* decomposition of adsorbed SiH(CH₃)₃ to adsorbed SiH(CH₃)₂ and adsorbed CH₃ on Ir(111) with 11.6 preadsorbed F atoms per nm², supercell area of 1.03 nm²: harmonic transition-state theory on r²SCAN+rVV10//rev-vdW-DF2 (remark: the same calculation in rev-vdW-DF2 missed its lab check on clean surfaces' barriers; any barrier to entering the layer is left out; only an estimate, as no saddle converged; may be too fast, as any rise to the separated fragments isn't counted) log10(reaction probability per collision from the gas) at 300 °C, site blocking by the layer ignored 0.0
* splitting of the germanium–hydrogen bond of Ge(GeH₃)(SiH₃)₂–H (a cluster mimicking SiGe) by the HF₂⁻ anion in water, direct mechanism with no adduct intermediate, 3 additional explicit waters, etchant concentration 1 mol/L: PBE0-D3(BJ)/SMD//B3LYP-D4 (remark: this method missed its lab check; the change with temperature is unreliable; ωB97M-V's barriers for Ge and SiGe are far above those from measured etch rates) base-10 logarithm of the per-bond Eyring rate in s⁻¹ at 80 °C and an etchant concentration of 1 mol L⁻¹ -9.1
* rutile SnO₂ (space group P4₂/mnm, tetragonal), In–In defect pair (InSn–InSn), most stable geometry for each charge state: hybrid DFT (HSE06) (remark: the pair may not be bound; not checked against measurements) variation in defect formation energy with Fermi level at the top of the valence band, charge state -2, isotropic volume change of -1.5% 202 meV, variation in defect formation energy with Fermi level at the top of the valence band, charge state -2, isotropic volume change of +1.5% -199 meV, formation enthalpy change of the defect in charge state -2 with -2% equibiaxial strain in the (001) plane, Fermi energy at the valence-band edge 323 meV, formation enthalpy change of the defect in charge state -2 with +2% equibiaxial strain in the (001) plane, Fermi energy at the valence-band edge -288 meV, ΔE_form (-1% strain, uniaxial stress ∥ [100], q = -2, EF at VBM, most stable orientation) 36 meV, ΔE_form (+1% strain, uniaxial stress ∥ [100], q = -2, EF at VBM, most stable orientation) -30 meV
* pseudomorphic Al₀.₂₅Ga₀.₇₅N/GaN(0001), Ga atom (bonded to 3 N at 1.94 Å; 2.0 Å from the defect's centre; 6.1 Å into the Al0.25Ga0.75N from the interface at the N face (000-1) of GaN) at an N vacancy (charge +1; 6.1 Å into the Al0.25Ga0.75N from the interface at the Ga face (0001) of GaN) in a stack: PBEsol ΔSCF on HSE06 geometries (remark: atoms' shifts narrowly missed their lab check; one small model of the interface; the alloy is an ordered stand-in; includes this model's interface dipole) Ga 2p XPS peak shift towards higher binding energy from the mean peak position inside defect-free GaN 0.56 eV, initial-state component of the Ga 2p binding-energy shift, referenced to the average peak position inside the pristine GaN 0.93 eV, core-hole relaxation part of the Ga 2p chemical shift with respect to the mean line inside the defect-free GaN -0.37 eV
* CH3CH2I adsorbed on Ru(0001) precovered with 9.8 O per nm², 1.02 nm² cell: rev-vdW-DF2 d_min(I–Ru), adsorbate I to surface Ru 2.77 Å, longest intra-adsorbate C-H bond length 1.10 Å, adsorbate C–C bond length 1.51 Å, C-I bond length of the adsorbed species 2.21 Å
* interstitial Si atom beneath the Al₃Ti(110) surface with Al termination, 1.4 Si nm⁻², minimum-energy site for 2.15 Å ≤ depth ≤ 5 Å: r²SCAN+rVV10 on rescaled rev-vdW-DF2 geometries (remark: the same calculation in rev-vdW-DF2 missed its lab check on pure metals; metastable, as a structure with a displaced host atom lies over 1 eV lower; reference state: metastable, as a structure with a displaced host atom lies lower) energy difference ΔE with respect to Si at the surface adsorption site 1.41 eV
* gaseous IrF2(OH), name: difluoro(hydroxo)iridium: binary-encounter-Bethe (BEB) theory on G0W0 levels//ωB97X-D3(BJ) (remark: not checked against measurements) 12 eV total electron ionisation (EI) cross-section 0.271 Å², 15 eV total electron ionisation (EI) cross-section 1.02 Å², 20 eV total electron ionisation (EI) cross-section 2.95 Å², 30 eV total electron ionisation (EI) cross-section 6.01 Å², 50 eV total electron ionisation (EI) cross-section 8.90 Å², 70 eV total electron ionisation (EI) cross-section 9.91 Å²
* Mo3Si (space group Pm-3n), interstitial In: RPBE on r²SCAN geometries (remark: not checked against measurements; it pushes an atom of Si off its site) heat of solution of In from bulk indium 7.57 eV
* single Ge adatom on bare CoSi2(111), ending in a Si-Co-Si trilayer: rev-vdW-DF2 (remark: the same calculation in r2SCAN+rVV10 missed its lab check on barriers) activation energy for adatom hopping along the easiest direction 0.592 eV
* amorphous indium gallium zinc oxide with an atomic ratio of In:Ga:Zn = 5:1:6, nearest metal to an H on metal at interstitial H (charge -1): HSE06 on r²SCAN geometries (remark: such values missed their lab check, which had only other elements; a learned potential made the glass; some sites include a lasting rearrangement of the glass; most sites probably have a lower form) mean absolute ¹¹⁵In NQCC (C_Q) for 9 sites occupied by In 215 MHz, lowest absolute value of C_Q(¹¹⁵In) across 9 sites occupied by indium 172 MHz, largest ¹¹⁵In NMR quadrupolar coupling magnitude C_Q among 9 sites where the atom in question is indium 261 MHz, spread (1 s.d.) in the absolute value of the nuclear quadrupole coupling constant C_Q of ¹¹⁵In among 9 sites where the atom is indium 31 MHz
* c-BP, interstitial As atom (Asᵢ), charge +1, defect conc. 1E20 cm-3, w/o free-carrier scattering: PBEsol (partly with r²SCAN force constants) + T-matrix and Boltzmann transport (remark: the same calculation in r2SCAN missed its lab check on dopants that give free carriers; from a small supercell, whose images affect the defect strongly) mode-averaged phonon-defect scattering rate at ν = 1.5 THz 0.59 ns⁻¹, mode-averaged phonon-defect scattering rate at ν = 2 THz 2.7 ns⁻¹, mode-averaged phonon-defect scattering rate at ν = 3 THz 160 ns⁻¹, mode-averaged phonon-defect scattering rate at ν = 4 THz 320 ns⁻¹, mode-averaged phonon-defect scattering rate at ν = 6 THz 150 ns⁻¹, mode-averaged phonon-defect scattering rate at ν = 8 THz 130 ns⁻¹
* zinc-blende-type AlN alloyed with Li and P at cation fractions of 16.7% and 16.7%, respectively, fully relaxed, single Al₃₂Li₈P₈N₄₈ SQS: r²SCAN+rVV10 CN_eff(Al) 3.7, mean bond length around Al 1.866 Å, CN_eff(P) 3.7, mean bond length around P 1.667 Å, CN_eff(Li) 3.6, mean bond length around Li 1.971 Å
* amorphous indium gallium zinc oxide with an atomic ratio of In:Ga:Zn = 1:1:2, O atom (of those within 4 Å) whose 1s level changes most at an O vacancy (charge 0): LAK with a full core hole on r²SCAN geometries (remark: such values missed their lab check; a learned potential made the glass; some sites may ionize in a larger cell; some sites aren't minima in HSE06; some sites include a lasting rearrangement of the glass) ΔE_onset at the O K absorption edge (same atom, with defect minus without), mean over 32 sites -0.16 eV, chemical shift of the O K absorption edge onset relative to the same atom with no defect (bottom of the range over 32 sites) -0.78 eV, ΔE_onset (O K-edge XAS, same atom with defect minus without, max over 32 sites) 0.71 eV, variability (1 SD) of the O K-edge absorption threshold shift across 32 sites 0.36 eV, chemical shift of the O K-edge NEXAFS onset from the same atom's defect-free value, mean across the 4 sites with 2 Ga and 1 Zn in the first coordination shell -0.12 eV, chemical shift of the O K-edge NEXAFS onset from the same atom's defect-free value, mean across the 3 sites with 1 Ga and 3 Zn in the first coordination shell -0.11 eV
* a 4-layer stack of MoSi2N4 in AbBcBbA BcCaCcB CaAbAaC BcCaCcB stacking, sites lettered from the bottom, anions in capitals: HSE06 on r²SCAN+rVV10 geometries (remark: not checked against measurements) VBM at Γ relative to the vacuum level above -5.734 eV, layer 1 contribution to the VBM (layers counted from the bottom) 89 %, layer 2 contribution to the VBM (layers counted from the bottom) 10 %, layer 3 contribution to the VBM (layers counted from the bottom) 0.00 %, layer 4 contribution to the VBM (layers counted from the bottom) 0.00 %, E_CBM(K) − E_vac (top side) -3.620 eV
* sublimation 1/2 Ga2(C5H4N)2(Me)4(s) → GaC7H10N(g) (C5H4N has SMILES [c-]1ccccn1), disordered molecular crystal modeled as ordered, space group C2/c, 4 formula units in the primitive cell: rev-vdW-DF2 (remark: this method missed its lab check on differences between like compounds; probably too high, as the crystal has no thermal expansion or disorder) Δ_subS at 298 K and 1 bar 228 J/(mol K)
* HfZrO4 (space group Pc), S on O's site, polar orthorhombic phase, Hf and Zr in alternate (001) planes, charge -1, spin 1/2, on the O site with 1 Hf and 2 Zr at a mean 2.11 Å, about C1 symmetry: hybrid DFT (HSE06) total net spin on hafnium atoms 0.09 electrons, total net spin on oxygen atoms 0.28 electrons, total net spin on sulfur atoms 0.01 electrons, total net spin on zirconium atoms 0.61 electrons